{"compound": "wurtzite AlN alloyed with Sc at 16.7% of the cation sites", "system": "(0001) film at -1% biaxial strain, one quasi-random Al40Sc8N48 cell, uniform polarization reversal through the layered hexagonal structure", "method": "r2SCAN", "remark": "not checked against measurements", "activation barrier for ferroelectric switching [meV per formula unit]": 413.8, "energy difference between the reversed and initial states at fixed dopant positions [meV per formula unit]": 1.2}
{"compound": "beta-Ga₂O₃", "space_group": "C2/m, no. 12", "system": "N-H pair (N_O–Hᵢ), charge +1, spin 1/2, on the O site with 3 Ga at a mean 1.87 Å, about C1 symmetry, nucleus: Ga with 3 O at 1.80 to 1.94 Å and 1 N at 1.87 Å, 1.87 Å from the atom with the most spin", "method": "r2SCAN on HSE06 geometries", "remark": "this charge is never the stable one", "⁶⁹Ga quadrupole coupling constant [MHz]": 42.0, "site spin magnetisation (Voronoi-cell integration) [electrons]": -0.003}
{"compound": "methylated amorphous SiO2 (a model of SiOCH), with 2.8 Si-CH3 and 1.4 OH per nm²", "system": "reaction OH* + pyrrole → NC4H4* + H2O, 1.45 nm² cell", "method": "ωB97M-V//r2SCAN+rVV10", "remark": "r2SCAN+rVV10 missed its lab check on barriers; one patch of a glass that a learned potential made; the slab may have a lower form", "activation barrier relative to the adsorbed state [eV]": 2.09, "transition-state energy relative to the separated reactants [eV]": 1.38}
{"compound": "H_i in a-In-Ga-Zn-O (In:Ga:Zn = 4:2:3)", "system": "168-atom sample no. 5, Fermi level at the conduction band minimum, against ½H2", "method": "HISS", "remark": "a learned potential made the glass; not checked against measurements; includes a lasting rearrangement of the glass", "minimum formation energy across sites in the -1 charge state (O–H configuration with two electrons trapped nearby) [eV]": 0.21}
{"compound": "the aqueous cleavage of the Ti-N bond of Ti(NH2)3-NHTi(NH2)3 (a cluster model of a nitrogen-rich nitride of Ti) by HF", "system": "3 further explicit waters, etchant at 1 mol/L, a path on which the metal first binds the new group", "method": "r2SCAN-D4/SMD//B3LYP-D4", "remark": "this method missed its lab check; the change with temperature is unreliable; the metal has fewer neighbors than in many solids, so may react far more easily than its film; the metal may hold too few waters; ωB97M-V's barriers on metals are below measured ones; forms with a further bridge, which can be much lower, were left out", "log10(k_Eyring/s⁻¹) per bond at 80 °C with 1 mol/L etchant": 7.0}
{"compound": "Ti(OiPr)4 adsorbed on bare TiN(100)", "system": "coverage 0.56 per nm², intact", "method": "r2SCAN+rVV10", "shortest bond from adsorbate O to surface Ti [angstrom]": 2.08, "shortest bond from adsorbate Ti to surface N [angstrom]": 1.91, "largest Ti-O bond length change upon adsorption [angstrom]": 0.214}
{"compound": "gaseous Ru(PhEt)(C4H6)", "system": "name: (butadiene)(ethylbenzene)ruthenium", "method": "PBE0-D3(BJ)//ωB97X-D3(BJ)", "remark": "not checked against measurements", "vertical ionization potential [eV]": 6.72, "adiabatic IE [eV]": 6.16}
{"compound": "the gas-phase dissociation InFI2⁻ → InI2 + F⁻", "method": "ωB97M-V//ωB97X-D3(BJ)", "remark": "not checked against measurements", "E_diss at 0 K [eV]": 3.55}
{"compound": "a-SiC:H with 42 at.% H (modeled as Si₄₀C₄₄H₆₀)", "system": "reaction Si-CH3 + NH3 → Si-NH2 + CH4 of one molecule with one Si-CH3 bond, at one 1.87 Å bond picked for a low transition state, with the attacked Si bonded to 1 H and 3 C, and the leaving C to 3 H and 1 Si at angles of 107°, 112° and 114° to the bond, with the molecule beside it, before it reacts", "method": "r2SCAN+rVV10", "remark": "the glass is a bond-switching model", "Bader charge on the attacked Si atom [e]": 2.70, "q_Bader(leaving C) [e]": -0.71, "Bader charge on the N atom of the molecule [e]": -1.17, "partial charge (Bader) on the transferred H [e]": 0.38}
{"compound": "diamond-cubic Ge", "space_group": "Fd3̄m, no. 227", "system": "Al-C pair (AlGe–CGe), at the measured lattice, charge -1", "method": "r2SCAN", "avg. Bader charge (3 Ge sites, 2.6 Å from defect center) [e]": 0.35, "avg. Bader charge (3 Ge sites, 3.1 Å from defect center) [e]": -0.44, "avg. Bader charge (5 Ge sites, 4.0 Å from defect center) [e]": -0.02, "avg. Bader charge (5 Ge sites, 4.3 Å from defect center) [e]": -0.01, "avg. Bader charge (3 Ge sites, 4.7 Å from defect center) [e]": -0.02}
{"compound": "monocation [Ga(C₇H₃NO₄)(H₂O)₃]⁺ in water solution", "system": "octahedral, singlet, ligand bound by 2 carboxyl O and 1 ring N; ligand, in any protonation state: dipicolinate", "method": "B3LYP-D4/C-PCM with no outer waters", "max. harmonic vib. freq. [cm^-1]": 3793}
{"compound": "clean (0001) surface of ruthenium", "system": "inhibitor layer of acetone (bound by acetone → C3H5O* + ½ H2), 1.57 nm² cell, 0.6 molecules per nm²", "method": "r2SCAN+rVV10", "⟨d(C–Ru)⟩ for bonds to the surface [angstrom]": 2.29, "⟨d(O–Ru)⟩ for bonds to the surface [angstrom]": 2.22, "mean charge of a molecule's largest adsorbed fragment from Bader analysis [e]": -0.61, "change in the surface-normal dipole moment per cell compared with the uninhibited surface, positive if its positive end is on the vacuum side [e Å]": 0.37}
{"compound": "the reaction Ta(CH3CH(CH2)CH3)(CH3)3Cl* → Ta(CH3)3Cl* + CH3CH(CH2)CH3* on Al-terminated Al3Ta(110)", "method": "rev-vdW-DF2", "Ta–C distance in the transition state, breaking bond [angstrom]": 3.19, "magnitude of the TS imaginary frequency with the slab atoms held fixed [cm^-1]": 77, "Q_ads^TS (Bader, net) [e]": -2.03, "zero-point vibrational energy correction to the forward reaction barrier [eV]": -0.03}
{"compound": "gaseous triisopropoxooxovanadium (VO(OiPr)3)", "system": "C atom (bonded to 3 H and C; one of 6 alike), isolated molecule", "method": "r2SCAN+rVV10", "C–H bond length [angstrom]": 1.09, "carbon–carbon bond length [angstrom]": 1.52}
{"compound": "a Si vacancy near the interface of pseudomorphic Si0.5Ge0.5 on Si(001)", "system": "0.7 Å into the Si0.5Ge0.5 from interface 1, at a site bonded to 2 Ge + 2 Si, Fermi level at the VBM of Si0.5Ge0.5, against Si", "method": "HSE06", "remark": "one site in one model; not checked against measurements", "ΔE_f, charge state 0 [eV]": 3.29, "ΔE_f, charge state -1 [eV]": 3.56, "ΔE_f, charge state -2 [eV]": 4.11}
{"compound": "WZ AlN(0001) between Ti-terminated TiB₂(0001) plates with no voltage across them", "system": "8 cation planes thick, AlB2-type TiB2 strained to fit the film, abrupt single-domain model, planes counted from the interface that the polarization points away from", "method": "r2SCAN+rVV10", "remark": "not checked against measurements", "N(E_F) in cation plane 1 [per eV per cation]": 0.0060, "N(E_F) in cation plane 2 [per eV per cation]": 0.00028, "N(E_F) in cation plane 3 [per eV per cation]": 5.6e-05, "N(E_F) in cation plane 4 [per eV per cation]": 6.2e-06, "N(E_F) in cation plane 5 [per eV per cation]": 2e-05, "N(E_F) in cation plane 6 [per eV per cation]": 0.00018}